| crystal | space group | theory | result |
|---|---|---|---|
| SrMg | Pm-3m | r2SCAN meta-GGA | unscreened Drude plasma energy 4.71 eV; lowest bulk plasmon energy 8.14 eV; quasi-static Q_LSPR (−ε_1/ε_2) at 633 nm 0.32; total solar absorptance of an opaque surface 35 %; visible light transmittance of a 10 nm film 37 %; mean imaginary dielectric constant ε₂ due to interband transitions at wavelengths of 800 to 2500 nm 16 |
| L12 TaCo3 | - | r2SCAN meta-GGA | unscreened Drude plasma energy 4.14 eV; lowest bulk plasmon energy 10.77 eV; total solar absorptance of an opaque surface 41 %; visible light transmittance of a 10 nm film 8 %; mean imaginary dielectric constant ε₂ due to interband transitions at wavelengths of 800 to 2500 nm 20 |
| TiPdZn | I4mm | r2SCAN meta-GGA | unscreened Drude plasma energy 2.66 eV; lowest unscreened intraband plasma energy over electric-field directions 1.93 eV; lowest bulk plasmon energy 12.65 eV; total solar absorptance of an opaque surface 48 %; visible light transmittance of a 10 nm film 28 %; hyperbolic bandwidth 0.01 eV |
| MnCuAu2 | P4/mmm | r2SCAN meta-GGA | unscreened Drude plasma energy 7.68 eV; lowest unscreened intraband plasma energy over electric-field directions 7.57 eV; quasi-static Q_LSPR (−ε_1/ε_2) at 633 nm 0.87; total solar absorptance of an opaque surface 28 %; visible light transmittance of a 10 nm film 42 %; hyperbolic bandwidth 0.00 eV |
| Ca2Mn2N3 | C2/m | r2SCAN meta-GGA | unscreened Drude plasma energy 1.87 eV; lowest unscreened intraband plasma energy over electric-field directions 0.30 eV; lowest bulk plasmon energy 1.68 eV; interband absorption edge 0.60 eV; width of the transparency window above the plasmon 0.00 eV; total solar absorptance of an opaque surface 60 % |
| Zr4NbC4 | I4/m | r2SCAN meta-GGA | unscreened Drude plasma energy 3.67 eV; lowest unscreened intraband plasma energy over electric-field directions 3.47 eV; lowest bulk plasmon energy 19.95 eV; total solar absorptance of an opaque surface 51 %; visible light transmittance of a 10 nm film 33 %; hyperbolic bandwidth 0.00 eV |
| SrMg3Si3 | Cmcm | r2SCAN meta-GGA | unscreened Drude plasma energy 2.45 eV; lowest unscreened intraband plasma energy over electric-field directions 0.80 eV; lowest bulk plasmon energy 13.30 eV; total solar absorptance of an opaque surface 57 %; visible light transmittance of a 10 nm film 30 %; hyperbolic bandwidth 0.17 eV |
| Y3Mg2Zr2 | Cmmm | r2SCAN meta-GGA | unscreened Drude plasma energy 2.42 eV; lowest unscreened intraband plasma energy over electric-field directions 2.19 eV; lowest bulk plasmon energy 10.48 eV; quasi-static Q_LSPR (−ε_1/ε_2) at 633 nm 0.21; total solar absorptance of an opaque surface 41 %; visible light transmittance of a 10 nm film 26 % |
| HfAuGe2 | P4/nmm | r2SCAN meta-GGA | unscreened Drude plasma energy 4.86 eV; lowest unscreened intraband plasma energy over electric-field directions 4.39 eV; lowest bulk plasmon energy 15.08 eV; quasi-static Q_LSPR (−ε_1/ε_2) at 633 nm 0.18; total solar absorptance of an opaque surface 37 %; visible light transmittance of a 10 nm film 19 % |
| ordered Ba0.8Sr0.2Zn | P4/mmm | r2SCAN meta-GGA | unscreened Drude plasma energy 4.31 eV; lowest unscreened intraband plasma energy over electric-field directions 3.72 eV; lowest bulk plasmon energy 8.61 eV; quasi-static Q_LSPR (−ε_1/ε_2) at 633 nm 0.39; total solar absorptance of an opaque surface 34 %; visible light transmittance of a 10 nm film 35 % |
| Sr2Au3Al4Sn | P-4m2 | r2SCAN meta-GGA | unscreened Drude plasma energy 4.94 eV; lowest unscreened intraband plasma energy over electric-field directions 3.65 eV; lowest bulk plasmon energy 12.48 eV; quasi-static Q_LSPR (−ε_1/ε_2) at 633 nm 0.44; total solar absorptance of an opaque surface 37 %; visible light transmittance of a 10 nm film 30 % |
| La2ScAu4Al3 | P-4m2 | r2SCAN meta-GGA | unscreened Drude plasma energy 3.29 eV; lowest unscreened intraband plasma energy over electric-field directions 2.21 eV; lowest bulk plasmon energy 11.91 eV; quasi-static Q_LSPR (−ε_1/ε_2) at 633 nm 0.28; total solar absorptance of an opaque surface 41 %; visible light transmittance of a 10 nm film 29 % |